{"formula": "Hf6GeBi2", "sg": "P-62m, hexagonal", "xc": "r²SCAN", "electron occupation of the 6s subshell per bismuth atom": 1.5, "Bi 6s-band center vs. E_F (occupied states) [eV]": -12.54, "electron occupation of the 6p subshell per bismuth atom": 3.6, "Bi 6p-band center vs. E_F (occupied states) [eV]": -4.31}
{"formula": "Er5Sb3", "sg": "P63/mcm", "xc": "r2SCAN+rVV10", "formation energy [eV/atom]": -1.07}
{"formula": "Rb3Ag2HgCl9", "sg": "P-3m1, trigonal", "xc": "r2SCAN+rVV10", "unscreened free-carrier plasma energy ħω_p [eV]": 2.23, "minimum Drude plasma frequency over polarization directions [eV]": 2.18, "lowest plasmon energy [eV]": 1.84, "width of the transparent window on the high-energy side of the plasmon [eV]": 1.59, "absorptance averaged over the solar spectrum in the opaque limit [%]": 65, "daylight transmittance of a 10 nm film [%]": 94}
{"formula": "SrScZrPt2", "sg": "I-4m2, tetragonal", "xc": "r²SCAN", "mean atoms-in-molecules (AIM) basin volume for Sr [Å^3]": 19.8, "mean atoms-in-molecules (AIM) basin volume for Sc [Å^3]": 12.1, "mean atoms-in-molecules (AIM) basin volume for Zr [Å^3]": 16.9, "mean atoms-in-molecules (AIM) basin volume for Pt [Å^3]": 34.5}
{"formula": "K3Na2OsO6", "sg": "C2/m", "xc": "HSE", "calculated smallest valence-to-conduction band separation at the same k-point [eV]": 1.39}
{"formula": "Mg2GeBr6", "sg": "P-31m, trigonal", "xc": "r2SCAN+rVV10 shifted to the HSE06 gap", "n(E ⊥ c) at 589 nm": 2.15, "index of refraction along c at a wavelength of 589 nm": 2.08}
{"formula": "Mg2In6Sn", "sg": "P-1", "xc": "r²SCAN", "elastic shear modulus [GPa]": 11.2, "Young's modulus [GPa]": 30.8, "Poisson's ratio σ": 0.38, "crystallographic density D_x [g cm⁻³]": 6.26, "bulk modulus of elasticity [GPa]": 43.3, "A^U": 2.2}
{"formula": "Y2Pt2Al", "sg": "C2/c, monoclinic", "xc": "r²SCAN", "11 component of the elastic stiffness tensor in Voigt notation [GPa]": 195, "12 component of the elastic stiffness tensor in Voigt notation [GPa]": 88.2, "13 component of the elastic stiffness tensor in Voigt notation [GPa]": 83.9, "22 component of the elastic stiffness tensor in Voigt notation [GPa]": 161, "23 component of the elastic stiffness tensor in Voigt notation [GPa]": 93.7, "33 component of the elastic stiffness tensor in Voigt notation [GPa]": 155}